According to HSE06 on r2SCAN geometries, an O atom (bonded to 1 In, 1 Ga and 1 Zn at 1.86 to 2.14 Å) in amorphous indium gallium zinc oxide with an atomic ratio of In:Ga:Zn = 2:1:1 (quenched, defect-free, sample ID 6) (remark: such values missed their lab check; a learned potential made the glass; the sign means little, as η is near 1) has a ¹⁷O quadrupolar coupling constant C_Q of 4.98 MHz.
At the HSE06 level, ZrO₂:Ge,Ti (3.12 and 3.12 cat%, respectively) in the monoclinic P21/c phase (stress-free, Zr₃₀GeTiO₆₄ SQS supercell, one configuration) shows a one third of the trace of the static dielectric tensor at fixed strain of 20.2, a minimum principal value of the static relative permittivity tensor at fixed strain of 16.9, an intermediate principal value of the clamped static dielectric tensor of 20.5 and a largest principal static ε_r at constant strain of 23.1.
At the r2SCAN+rVV10//rev-vdW-DF2 level, *CH₃C(O)₂CHC(C)O → *CH₃C(O)₂CC(C)O + *H over Mo(110) (remark: the same calculation in rev-vdW-DF2 missed its lab check) shows a barrier height from the adsorbed reactant to the transition state of 1.37 eV.
According to LAK on r2SCAN+rVV10 geometries, 2H-stacked MoSe₂ (P63/mmc) in which arsenic substitutes for 1% of the selenium atoms (impurity density 3.2×10²⁰ cm⁻³) (bulk layered host at its undoped r2SCAN+rVV10 lattice constants, regularly spaced neutral dopants, without spin-orbit effects) (remark: the same calculation in HSE06 missed its lab check) has a computed change in E_g on adding as many holes to the undoped host in jellium of 0.001 eV, an optical effective mass for the same hole doping modelled by a uniform neutralising background instead of dopants of 0.945 mₑ and an unscreened intraband plasma energy ħω_p of the undoped host cell charged with an equal number of holes in jellium of 0.686 eV.
At the r2SCAN+rVV10//rev-vdW-DF2 level, Ru(101̄5) slab with a CH₃ adsorbate layer (in-plane cell area 1.35 nm²) (remark: at best metastable in rev-vdW-DF2) shows a mean energy of adsorption per adsorbed species at 11.8 nm⁻² (more negative = stronger binding, zero = unbound) of -1.77 eV.
At the PBE0-D3(BJ)//ωB97X-D3(BJ) level, gaseous AsFBr (name: bromofluoroarsenic) (remark: not checked against measurements) shows an IE_v of 8.84 eV, an adiabatic ionization energy (AIE) of 8.72 eV and an EA_v of 1.26 eV.
At the harmonic transition-state theory on optB88-vdW//rev-vdW-DF2 level, CH₃Br(ads) → CH₃(ads) + Br(ads) on Si-terminated NbSi₂(101̄2) (remark: the same calculation in rev-vdW-DF2 missed its lab check on barriers) shows a log10(k_f/s⁻¹) at 200 °C of 7.2, a log10(k_f/s⁻¹) at 300 °C of 8.3, a log10(k_f/s⁻¹) at 400 °C of 9.1, a 300 °C reverse rate constant per site at unit coverages, log10(k/s⁻¹) of -7.3 and a log10 of the fraction of gas-phase collisions with the surface that lead to reaction at 300 °C of -2.7.
According to scalar-relativistic ωB97M-V, a pair of neutral S and Hf atoms in vacuum (lowest state found, E(AB) − E(A) − E(B)) (remark: not checked against measurements; lacks spin-orbit coupling, which matters here) has a two-body interaction energy at 1.5 Å separation of 9.866 eV, a two-body interaction energy at 1.6 Å separation of 3.703 eV, a two-body interaction energy at 1.8 Å separation of -3.125 eV and a two-body interaction energy at 2 Å separation of -5.670 eV.
At the transition-state theory on ωB97M-V//r2SCAN+rVV10 level, dichlorobis(cyclopentadienyl)hafnium adsorbed on a full inhibitor layer of bis(dimethylamino)dimethylsilane (bound by SiMe2(NMe2)2 + H* → SiC4H12N* + C2H7N; 1.7 per nm²), less one molecule per cell, on a-HfO₂ (6.7 OH/nm²) (1.19 nm² slab cell, gas phase at 10 Pa) (remark: not checked against measurements; one patch of a glass that a learned potential made; with estimated vibrations) shows a lg θ_eq for molecular adsorption at 250 °C, with no reactions considered of -0.7.
According to r2SCAN, interstitial Li in α-quartz SiO2 (P3221) (net spin 0 μB at charge +1 and 1 μB at charge 0) (remark: one charge is never the lowest (negative U)) has a ΔQ (+1/0) of 4.43 amu^½ Å and a largest shift in atomic position between the relaxed +1 and 0 charge states of 0.54 Å.
At the r2SCAN level, a Ga atom (bonded to 4 O; 3.93 Å from the defect) at an O vacancy (charge 0; the missing O was bonded to 2 In, 1 Ga and 1 Zn; nearest metals Zn at 1.8 Å, In at 1.8 Å, Ga at 2.3 Å, In at 2.6 Å and Zn at 3.3 Å) in amorphous indium gallium zinc oxide with an atomic ratio of In:Ga:Zn = 1:3:6 (remark: such values missed their lab check; a learned potential made the glass; it may ionize in a larger cell) shows a C_Q(⁷¹Ga) of 18.1 MHz and an EFG tensor asymmetry of 0.29.
According to ωB97M-V/SMD//B3LYP-D4, Si–F bond cleavage in SiF₃-F by NH₃ in aqueous solution (3 added explicit waters, c(etchant) = 1 mol/L, along the associative path) (remark: this method missed its lab check) has a Gibbs energy of the fourth transition state relative to the separated reactants (Si-F breaks and 3 H transfers, 25 °C) of 10.2 kJ/mol and a Gibbs free energy change from the separated reactants to the product complex at 25 °C of -10.0 kJ/mol.
At the r2SCAN-D4//ωB97X-D3(BJ) level, the gas-phase silylation WH2Cp2 + SiH4 → WH2(SiH3)Cp + CpH (remark: not checked against measurements; strong spin-orbit coupling is left out) shows an enthalpy of the singlet transition state for step 1 of 2 relative to the separated reactants at 298 K of 175.1 kJ/mol.
According to LAK on r2SCAN geometries, an O atom (bonded to 2 In and 1 Zn; 4.00 Å from the defect) at an O vacancy holding two H (charge +2; as one H on metal and a hydroxyl; the missing O was bonded to 2 Ga and 1 Zn; nearest metals Ga at 1.8 Å, Zn at 2.0 Å, Ga at 2.7 Å, Zn at 3.1 Å and Zn at 3.6 Å) in low-density amorphous InGaZnO₄ (5.24 g/cm³) (remark: such values missed their lab check; a learned potential made the glass) has a ¹⁷O quadrupolar coupling constant C_Q of -2.73 MHz.
According to HISS, an O vacancy with added H near the interface of amorphous Al2O3 on amorphous InGaZnO4 (2.4 Å into the amorphous InGaZnO4 from interface 1) (remark: one site in one model; a nearby site is lower; a lower state of another sort isn't counted; a lower structure may be missing; the passivant doesn't stay bonded at the defect; includes a wider rearrangement of the stack; not checked against measurements) has an energy required to remove the H atom to a free atom, with the Fermi level at the VBM of amorphous InGaZnO₄ of 6.89 eV and a H binding energy with E_F at midgap of a-InGaZnO₄ (free-atom reference, positive = bound) of 5.12 eV.
According to r2SCAN+rVV10, Be-doped polar orthorhombic HfO₂ (Pca2₁) with Be on 3.12% of cation sites and charge-compensating vacancies on 1.56% of O sites (film orientation (111), +2% biaxial strain, Hf₃₁BeO₆₃ simulation cell, one quasi-random structure) (remark: not checked against measurements) has a one third of the trace of the static dielectric tensor at fixed strain of 23.1, an out-of-plane static relative permittivity of the film, strain-clamped of 22.9, a ⟨ε_∞⟩ of 4.63, a static dielectric constant along the long a axis at fixed strain of 19.5, a static relative permittivity ε_r along the b axis at constant strain of 24.8 and an ε_cc(0) at fixed strain, c being the polar axis of 25.0.
According to HSE06 ΔSCF on r2SCAN geometries, an O atom (neighbours Ga at 1.82 Å (which has 4 O), In at 2.10 Å (3 O), In at 2.13 Å (5 O); 2.24 Å from the defect) at an O vacancy holding one H (charge -1; as H on metal; the missing O was bonded to 2 In and 1 Ga; nearest metals Ga at 1.7 Å, In at 2.3 Å, In at 2.4 Å, Ga at 3.1 Å and In at 3.2 Å) in amorphous In-Ga oxide (In:Ga = 1:1) (remark: not checked against measurements; a learned potential made the glass; metals trap two of the electrons, and in HSE06 such forms are almost never as stable as charge +1; without the cell's charged background, about 0.2 eV higher per unit of positive charge) has an O 1s chemical shift in binding energy, referenced to the average of all O sites in the defect-free film of -0.63 eV.
At the HSE06-D3//r2SCAN+rVV10 level, TiF4 adsorbed on bare monoclinic ZrO2(-111) (coverage 0.75 per nm², intact) (remark: not checked against measurements) shows a ΔE_ads (negative means binding) of -2.94 eV.
According to RPBE//rev-vdW-DF2, B1 Pd3 (Pnma, No. 62) (remark: not checked against measurements; counts from a falsely ferromagnetic state of an element) has a temperature-dependent free energy of formation evaluated at 200 °C in the harmonic approximation of -0.281 eV per atom, a temperature-dependent free energy of formation evaluated at 300 °C in the harmonic approximation of -0.284 eV per atom and a temperature-dependent free energy of formation evaluated at 400 °C in the harmonic approximation of -0.287 eV per atom.
According to r2SCAN on r2SCAN+rVV10 geometries, the reaction Si-O + H2O → Si-OH + H-O of one molecule with one Si-O bond in amorphous SiOC (9 at.% C, no H, modeled as Si₄₂C₁₀O₆₄) (single reaction site picked for a low TS: breaking bond 1.67 Å, first shell of attacked Si 4 O, first shell of leaving O 2 Si, angle at leaving atom 133°) (remark: barely checked against measurements; the glass is a bond-switching model; other bonds change too; probably about 0.2 eV too low, to judge by coupled cluster on molecules; includes the molecule's move from another atom, where it may react more easily) has a reaction barrier measured from the molecule's most stable state beside the bond of 0.67 eV.
At the scalar-relativistic r2SCAN level, an isolated pair of neutral K and I atoms (lowest electronic state found, spin-unrestricted) shows a ⟨S²⟩(R = 1.2 Å) of 2.00, a ⟨S²⟩(R = 1.3 Å) of 2.00, a ⟨S²⟩(R = 1.4 Å) of 0.00, a ⟨S²⟩(R = 1.5 Å) of 0.00, a ⟨S²⟩(R = 1.6 Å) of 0.00 and a ⟨S²⟩(R = 1.8 Å) of 0.00.
At the rev-vdW-DF2 level, SiCl2I2 adsorbed on Si-terminated ZrSi2(021) (axes c < a < b) shows a ZPE change on adsorption of -0.01 eV, a net charge of the adsorbed species by Bader analysis of -0.31 e, a work function change upon adsorption at one adsorbate per 0.92 nm² of -0.08 eV and a harmonic ν_max of the adsorbate of 509 cm-1.
According to r2SCAN, an O atom (bonded to 1 In and 3 Zn; 2.74 Å from the defect) at interstitial H (charge +1; as a hydroxyl; nearest metals Zn at 2.5 Å, Zn at 2.5 Å, Zn at 2.6 Å, Zn at 2.6 Å and Zn at 2.6 Å) in indium zinc oxide (amorphous, 1 In per 3 Zn) (remark: such values missed their lab check; a learned potential made the glass; includes a lasting rearrangement of the glass) has a ¹⁷O quadrupolar coupling constant C_Q of -2.97 MHz and an EFG tensor asymmetry of 0.35.
At the PBEsol level, interstitial N at the RuAl(110)/Ti(0001) coincidence interface (1 solute per 1.26 nm², 10:18 surface unit cell match, twist angle 5.3°, Ti strain -2.2% and -4.2%) (remark: the same calculation in r2SCAN missed its lab check; an idealized interface, with no sites tried inside the Ti; the conductor would break within itself first) shows a free-surface minus interface segregation energy per solute atom (Rice-Wang, negative = embrittling), with the solute on the RuAl fracture surface of 0.99 eV.
At the r2SCAN + T-matrix and Boltzmann transport level, the point defect As_O in monoclinic Ga₂O₃ (threefold-coordinated O site with two tetrahedral Ga neighbors, +1 charge state, free-carrier scattering neglected, defect concentration 1×10²⁰ cm⁻³) (remark: this method missed its lab check on dopants that give free carriers; the defect's scattering is probably a little low; the longest shear waves are probably too slow) shows a ⟨τ_ph-def⁻¹⟩ at 1 THz (IFC perturbation only) of 0.38 ns⁻¹.
At the r2SCAN level, the point defect C_Al in Al7 Ga1 N8 (Cm, No. 8) (ordered alloy, Wyckoff position 4b, coordinated by 4 N at an average distance of 1.89 Å) shows a d_min(C–N), q = +1 of 1.56 Å, a magnitude of the C displacement from its lattice site for defect charge +1 of 0.02 Å, a d_min(C–N), q = 0 of 1.48 Å, a magnitude of the C displacement from its lattice site for defect charge 0 of 0.61 Å, a d_min(C–N), q = -1 of 1.56 Å and a magnitude of the C displacement from its lattice site for defect charge -1 of 0.99 Å.
According to r2SCAN, an In atom (bonded to 6 O at 2.11 to 2.50 Å) in indium zinc oxide (amorphous, 5 In per 1 Zn) (quenched, defect-free, sample ID 2) (remark: such values missed their lab check, which had only other elements; a learned potential made the glass; the sign means little, as η is near 1) has a ¹¹⁵In quadrupolar coupling constant C_Q of -275 MHz and an EFG tensor asymmetry of 0.93.
According to scalar-relativistic PBE0, a pair of neutral B and Cd atoms in vacuum (head-on impact, CM-frame energies, lowest electronic state obtained) (remark: not checked against measurements) has a closest-approach distance at 1000 eV of 0.3918 Å and a closest-approach distance at 3000 eV of 0.2491 Å.
At the PBEsol (partly with r2SCAN force constants) + T-matrix and Boltzmann transport level, the point defect Co_Al in zinc-blende AlP (F4̄3m, No. 216) (q = -1, S = 3/2, without phonon–carrier scattering, n_def = 1×10²⁰ cm⁻³) (remark: the same calculation in r2SCAN missed its lab check on dopants that give free carriers; the defect's scattering is probably a little low; leaves out scattering by the defect's spin or reorientation) shows a lattice thermal conductivity κ_L at 300 K including only the force-constant perturbation of the defect of 74.9 W/m-K.
According to r2SCAN, P on Ge's site next to interstitial H in zinc-blende SiGe (F-43m) (an ordered alloy, charge 0, C3v symmetry, local vibrational mode: the highest of 4, mainly a stretch of Si-H) (remark: the neighbours' giving way would lower it by roughly 2%) has a ν_anh(0→1) of the uncoupled mode of 1761 cm-1, a first-overtone band position including anharmonicity of 3433 cm-1, an anharmonic fundamental wavenumber with deuterium substituted for hydrogen of 1281 cm-1, an anharmonic H/D frequency ratio of 1.375 and a relative frequency shift due to anharmonicity Δν_anh/ν_harm of -5.0 %.
According to ωB97M(2)//PBE0-D3(BJ), the gas-phase reaction La(iPr)3 → LaH(iPr)2 + propene (remark: not checked against measurements) has a reaction enthalpy ΔH_r at T = 298 K of 111.7 kJ/mol.
At the optB88-vdW//rev-vdW-DF2 level, IrF4 (Fdd2) (remark: not checked against measurements; open d shells are described poorly without a U) shows a harmonic formation enthalpy at 298 K relative to solid Ir and gaseous F₂ at 1 bar of -1.503 eV per atom.